Computed values

* Sc2MgN [P63/mmc]: DFT (r2SCAN) root-mean-square Fermi speed ⟨v_F²⟩^(1/2) 3.17 10⁵ m/s, a-axis plasma energy ħω_p 3.18 eV, intraband plasma frequency for b-axis polarisation 3.18 eV, c-axis plasma frequency 0.53 eV
* tetragonal Ta$_{2}$Sn [I4/mmm]: r2SCAN, for the best-conducting or the mean polarisation (remark: above a zero of ε1 at 0.74 eV that is too damped to count) energy of the first plasmon for the polarisation of highest conductivity or averaged over polarisations 19.75 eV
* tetragonal Hf$_{4}$AlSi(101) [I422]: r2SCAN+rVV10 specific surface energy 2.37 J m⁻²
* tetragonal Sc$_{4}$NbN$_{5}$ [I4/m]: DFT (r2SCAN) ΔH$_{f}$ -2.02 eV atom⁻¹
* tetragonal Mg$_{3}$Au$_{2}$(001) [I4/mmm]: DFT (r2SCAN) work function Φ 3.17 eV
* orthorhombic TmMn$_{2}$O$_{5}$ [Pbam]: DFT (r2SCAN) (remark: 4f moments left out) largest site-resolved magnetic moment 3.14 Bohr magnetons, μ_0M_s 0.00 T, lowest energy among non-FM spin configurations, referenced to FM -33 meV per magnetic atom
* rhombohedral CdNi$_{2}$TeO$_{6}$ [R3], gap: HSE06, wavelength: 589, thickness: 500: r2SCAN+U with independent particles and HSE06's gap, where absorption reaches 1 per μm (remark: by direct transitions alone, 0.68 eV above the indirect gap) photon energy at which the absorption coefficient reaches 1 μm⁻¹ 3.58 eV
* orthorhombic ScPtZn(021) [Cmcm]: DFT (r2SCAN) specific surface energy 1.48 J m⁻²
* orthorhombic MoCoSi [Pnma]: DFT-PBEsol shear modulus 123 GPa, elastic modulus (E) 319 GPa
* trigonal DyAl$_{2}$Ge$_{2}$ [P-3m1]: DFT (r2SCAN) volume 20.6 Å³ per atom
* tetragonal Rh$_{2}$ZnH$_{2}$ [I4/mmm]: r2SCAN, with independent particles optical constant k of the film at 193 nm 1.30, film refractive index at 193 nm 2.20, thickness needed to block 193 nm light to OD 3 81 nm
* monoclinic Nb$_{2}$O$_{3}$ [C2/c]: DFT (r2SCAN) λ⟨ω²⟩ (r2SCAN) 512 meV², ω$_{log}$ (r2SCAN) 33.4 meV
* rhombohedral La$_{5}$Se$_{4}$Br [R-3m]: r2SCAN+rVV10 total magnetic moment per atom 0.00 Bohr magnetons per atom
* tetragonal AgInSiTe$_{4}$ [I-4], temperature: 300: Boltzmann equation in r2SCAN+rVV10 average lattice thermal conductivity at room temperature from the Boltzmann transport equation with r2SCAN 1.92 W/(m K), r2SCAN BTE phonon thermal conductivity κ$_{ph}$ in the direction of poorest heat conduction at room temperature 1.76 W/(m K), max-to-min anisotropy ratio of the phonon thermal conductivity at room temperature from r²SCAN BTE calculations 1.27, mean phonon Γ/ω (r2SCAN+vdW, 300 K) 1.7 %
* triclinic K$_{2}$Cu$_{3}$Ge$_{5}$O$_{14}$ [P-1]: an independent-particle absorption spectrum (r2SCAN+U) theoretical maximum solar cell efficiency for a film 100 nm thick 5.3 %
* CaO [Fm-3m], temperature: 300: Boltzmann equation in PET-OMat, on a structure that the potential relaxed and DFT didn't Tr(κ$_{L}$)/3 at room temperature (BTE, ML interatomic potential) 20.80 W/(m K), maximum directional lattice thermal conductivity κ$_{lat}$ at room temperature (BTE with MLIP force constants) 20.80 W/(m K), Boltzmann-transport lattice thermal conductivity κ$_{l}$ along the poorest-conducting direction at room temperature from a machine-learned force field 20.80 W/(m K), MLIP-based Boltzmann-transport lattice thermal conductivity anisotropy (highest/lowest direction) at room temperature 1.00, MLIP-BTE average κ$_{lat}$ at room temperature with no isotope scattering 21.36 W/(m K), average phonon broadening relative to mode frequency at room temperature from the BTE with a machine-learning force field 2.00 %; vs observed: CaO (rock salt, Fm-3m): thermal conductivity 29 W/(m K) (293 K)
* IrV3O9 [C2/c]: DFT (r2SCAN) shear modulus 28 GPa, elastic modulus (E) 70 GPa
* tetragonal Ta$_{4}$Mo [I4/m]: DFT (r2SCAN) calculated VBM–CBM gap 0.00 eV
* InNb3O9 [Cc]: DFT (r2SCAN) crystal density 5.57 g cm⁻³, energy above the convex hull of competing phases 33 meV/atom, atomization energy per atom 6.32 eV atom⁻¹
* tetragonal Mg$_{4}$Te$_{3}$Se [P-4m2]: AMSET without the carriers' screening of phonons (r2SCAN's bands fitted to HSE06's, with spin-orbit coupling) n-type carrier mobility at room temperature computed with AMSET 185 cm²/Vs, AMSET power factor at room temperature and optimal electron doping 2.1 μW/(cm K²), AMSET thermopower at n = 10¹⁹ cm⁻³ and T = 300 K -125 μV/K, maximum n-type thermoelectric figure of merit at room temperature for an assumed κ$_{L}$ 0.06, electron mobility μ$_{e}$ at room temperature along the second-highest-mobility axis (AMSET) 183 cm²/Vs, intrinsic electron–polar-phonon scattering rate at room temperature 38.2 per ps
* pyrite-type MgSe$_{2}$ [Pa-3], temperature: 900, bands: hse06, carriers: holes, doping: 19: perturbation theory (r2SCAN) ε$_{∞}$ used in AMSET 6.4
* PtSi3P2 [P1]: DFT (r2SCAN) crystal density 5.51 g cm⁻³, energy above the convex hull of competing phases -61 meV/atom, atomization energy per atom 4.87 eV atom⁻¹
* orthorhombic SrPdGa$_{3}$ [Cmcm]: r2SCAN, for the best-conducting or the mean polarisation energy of the first plasmon for the polarisation of highest conductivity or averaged over polarisations 12.49 eV
* TiCu5 [P-62m], spin-orbit: if heavy: r2SCAN with the coupling to phonons γ (r2SCAN, with SOC correction if any) 16.51 mJ/(mol K²)
* SrLaMgTaO6 [P21], (101) surface: DFT (r2SCAN) specific surface energy 1.50 J m⁻²
* HfTa3C2 [P3m1]: DFT (r2SCAN) ΔH$_{f}$ -0.68 eV atom⁻¹
* orthorhombic KCuS [Pnma]: AMSET without the carriers' screening of phonons (r2SCAN's bands fitted to HSE06's, with spin-orbit coupling) polar optical phonon (POP) fraction of intrinsic electron scattering at 600 K 98 %, n-type power factor anisotropy at 600 K (AMSET, best-axis peak over worst-axis value at the same doping) 6.4, n-type PF_max at 600 K (AMSET, best axis) 7.8 μW/(cm K²), electrical conductivity at an electron concentration of 10¹⁹ cm⁻³ and 600 K (AMSET) 9 S/cm, AMSET carrier mobility at an n-type doping level of 10¹⁹ cm⁻³ and T = 600 K 6 cm²/Vs
* orthorhombic ZnCrN$_{2}$ [Pna2$_{1}$]: DFT (r2SCAN) bulk elastic modulus 181 GPa
* monoclinic Mg$_{3}$Te$_{2}$S [Cc], temperature: 300, grain: 20, mass of: Te, mass: 79.0: Boltzmann equation in r2SCAN+rVV10, with Te's mass set to 79 average lattice thermal conductivity at room temperature for a grain size of 20 nm (BTE, r2SCAN, atomic mass of one element modified) 2.10 W/(m K)
* tetrarooseveltite (BiAsO$_{4}$): r2SCAN+rVV10 shear modulus 46 GPa, elastic modulus (E) 125 GPa
* scheelite-type ScVO4 [I41/a]: Boltzmann equation in r2SCAN wave-like tunneling fraction of the lattice thermal conductivity at room temperature from the Boltzmann transport equation with r2SCAN 12.69 %, max-to-min anisotropy ratio of the phonon thermal conductivity at room temperature from r²SCAN BTE calculations 1.46, r2SCAN BTE phonon thermal conductivity κ$_{ph}$ in the direction of poorest heat conduction at room temperature 4.17 W/(m K), mean phonon Γ/ω (r2SCAN, 300 K) 2.5 %, κ$_{l}$,avg at room temperature (r²SCAN) 5.46 W/(m K)
* tetragonal Bi$_{2}$OS$_{2}$ [P4/nmm]: r2SCAN+rVV10 a-axis lattice thermal conductivity at room temperature (r2SCAN, phonon BTE) 3.89 W/(m K), lattice contribution to the thermal conductivity along b at room temperature (Boltzmann transport, r2SCAN meta-GGA) 3.89 W/(m K), κ$_{L}$,c(300 K) from DFT (r2SCAN) + phonon BTE 0.94 W/(m K), r2SCAN BTE mean free path Λ$_{50}$ at 50% thermal conductivity accumulation at room temperature 9.6 nm, isotope-pure κ$_{ph}$ at room temperature, averaged over directions (BTE, r2SCAN) 2.91 W/(m K), four-phonon contribution to the total scattering rate of heat-carrying phonons at room temperature (BTE, r2SCAN) 9.6 %